Calculated properties

optB88-vdW//rev-vdW-DF2 predicts that the reaction Ru(acac)2(CO)2* → Ru(acac)2(CO)* + CO* on Ru(0001) precovered with 12.6 Si per nm² (1.59 nm² cell, acac: acetylacetonate) (remark: the same calculation in rev-vdW-DF2 missed its lab check on clean surfaces' barriers; the layer has a lower arrangement that the search missed; the search may have missed a lower arrangement of the layer; DFT didn't follow the whole path; it binds differently on the clean surface) has an E_TS(covered) − E_TS(clean), both relative to the gas phase of 2.56 eV. r2SCAN predicts that an Al_i center in Pd2Al3 (P-3m1) (most favourable hollow-site position identified, excluding dumbbell configurations) has a point-defect relaxation volume from a 135-site supercell calculation of 6.2 Å³ and a Bader charge of the Al interstitial of 0.84 e. rev-vdW-DF2 gives the reaction CpH* → (Cp)* + H* on Co/Si-terminated CoSi(100) a stretched C-H bond length in the TS geometry (bond breaking) of 1.67 angstrom, a TS imaginary mode frequency with a frozen slab (absolute value) of 574 cm-1, a net QTAIM charge on the adsorbate in the transition state of -0.68 e and a ΔE_ZPE‡ for the forward reaction of -0.16 eV. r2SCAN predicts that an O atom (bonded to 4 In at 2.11 to 2.29 Å) in amorphous In-Ga-Zn oxide (In:Ga:Zn = 10:1:1) (defect-free, quenched sample 2) (remark: such values missed their lab check; a learned potential made the glass) has a ¹⁷O C_Q of 2.20 MHz and an asymmetry parameter η of the electric field gradient tensor of 0.73. PBEsol predicts that the band of the symmetric Si-C stretch of CH3 bonded to Si (mixed with the motion of the slab's own bonds; one mode per cell) at the reacting site after the step O-H* + SiMe3(OEt) → O-SiMe3* + EtOH on amorphous SiO2 surface with 4.1 OH groups per nm² (A_cell = 1.5 nm²) (remark: not checked against measurements; one small patch, and a learned potential made the glass; the product may have lower forms; less sure, as it couples to atoms that were held) has an I_IR per cell (E ⊥ surface) of 5.2 km/mol. HSE06-D3(BJ) on r²SCAN+rVV10 geometries predicts that a parallel bilayer of MgCl2 on H-MoTe2 in AbA BcA stacking (atomic planes listed from the bottom, A/B/C for anions, layers strained to share one in-plane unit cell) (remark: not checked against measurements) has an electrostatic potential difference (vacuum above minus vacuum below) of 142.8 mV. DD-PBE0 on HSE06 geometries gives the (V_Al + V_N) complex in AlN (charge +1, spin 1/2, about C1 symmetry, nucleus: Al with 4 N at 1.87 to 1.90 Å, 1.87 Å from the atom with the most spin) an e²qQ/h of ²⁷Al of 3.87 MHz and a net unpaired spin inside the atomic Voronoi polyhedron of -0.001 electrons. r²SCAN+rVV10 predicts that the reaction Si-CH3 + H2 → Si-H + CH4 of one molecule with one Si-CH3 bond in porous methylated silica glass (SiCOH) containing two CH3 groups per three Si (modeled by Si27C18O45H54) (transition state of attack on Si (linked to 3 O, 1 C) with C leaving (linked to 3 H, 1 Si, at 111°/111°/111° to the bond), for one representative linkage of 1.84 Å) (remark: the glass is a bond-switching model; other bonds change too) has an imaginary normal-mode frequency with the remainder of the glass matrix immobilized of 1295 cm-1, a separation between the Si under attack and the departing C of 2.18 angstrom, a Si(attacked)–H(attacking, from the molecule) distance of 1.67 angstrom, a distance d(H–H) between the molecule's attacking atom and the atom being transferred of 1.13 angstrom and a leaving C–transferred H separation of 1.36 angstrom. PBEsol ΔSCF on r²SCAN+rVV10 geometries predicts that a Si atom (in Cl3Si; bonded to 3 Cl, and to O of the surface) of reacted SiCl4 (split into Cl3Si (on O and Zr) and Cl (on Zr)) on pristine (-111) facet of m-ZrO2 (coverage 0.75 × 10¹⁴ cm⁻²) (remark: not checked against measurements; other products may be lower) has a Si 2p3/2 binding energy shift relative to Si bonded to 4 Cl in gas-phase SiCl4 of -1.43 eV. RPBE//r²SCAN+rVV10 predicts that the etch step (*N)2Si(OH)2 + HCOOH(g) → (*N)Si(OCHO)(OH)2 + *NH (HCOOH breaking the Si-N back bond; once the site has reacted with 1 H2O; the site also has a dative bond to *NH2) on β-phase Si3N4(0001) with mixed surface termination, 6.0 NH2 plus 6.0 NH per nm² (A = 1.50 nm² per surface cell) (remark: not checked against measurements; other bonds change too) has an energy change of reaction from isolated reactants to product, best site found of -1.22 eV. a collision-limit estimate on r²SCAN-D4//PBE0-D3(BJ) predicts that the gas-phase reaction TeH(NEtMe) → TeH + NEtMe (remark: not checked against measurements; spin-orbit coupling is treated only roughly) has a log10 of the upper-bound first-order rate constant (s⁻¹) in the high-pressure limit at 200 °C of 2.3, a log10 of the upper-bound first-order rate constant (s⁻¹) in the high-pressure limit at 300 °C of 5.0 and a log10 of the upper-bound first-order rate constant (s⁻¹) in the high-pressure limit at 400 °C of 6.9. rev-vdW-DF2 gives cyclo-BBB_ads at the Mo(321) surface an adsorbate net charge from Bader charge analysis of -1.47 e, a work function change upon adsorption at one adsorbate per 1.11 nm² of 0.26 eV and a highest adsorbate normal-mode frequency (harmonic approximation) of 995 cm-1. HSE06 gives Ti-substituted Pca2₁ Hf0.5Zr0.5O2, 9.38% of cation sites (zero external stress, one Zr15Hf14Ti3O64 SQS supercell, one domain, index 1 for the long axis and 3 for the polar axis, pointing along P relative to fluorite) (remark: not checked against measurements) a d33 of -2.2 pm/V, a d31 of -10.5 pm/V, a d32 of -1.6 pm/V, a d15 of -9.5 pm/V, a d24 of 6.8 pm/V and a piezoelectric strain coefficient d33,f of a laterally clamped film, along c of -4.50 pm/V. r²SCAN+rVV10//rev-vdW-DF2 predicts that the dissociation of Ti(CH3CH(CH2)CH3)Cl3* into Ti(CH3C(CH2)CH3)Cl3* and H* on Al-terminated Al3Ti(110) (remark: the same calculation in rev-vdW-DF2 missed its lab check; may include the slab's own magnetism; further bonds break past the saddle) has a transition-state energy relative to the adsorbed reactant of 0.68 eV. HSE06 on r²SCAN geometries predicts that a Ga atom (bonded to 4 O at 1.81 to 1.85 Å) in amorphous Ga-Zn mixed oxide with a molar Ga-to-Zn ratio of 1:1 (pristine, quenched model 1) (remark: such values missed their lab check; a learned potential made the glass) has a nuclear quadrupole coupling constant C_Q of ⁷¹Ga of -3.5 MHz. r2SCAN predicts that C (Fd-3m) (under a constant hydrostatic pressure of 8 GPa, in tension along [100], other stresses relaxed, stress and strain counted from the hydrostatic state) has a lateral strain normal to both the tensile axis and [010] at 15% elongation of -0.5 %, a lateral strain normal to both the tensile axis and [010] at 17.5% elongation of -0.4 %, a lateral strain normal to both the tensile axis and [010] at 20% elongation of -0.2 %, a lateral strain normal to both the tensile axis and [010] at 22.5% elongation of 0.0 %, a lateral strain normal to both the tensile axis and [010] at 25% elongation of 0.3 % and a lateral strain normal to both the tensile axis and [010] at 27.5% elongation of 0.6 %.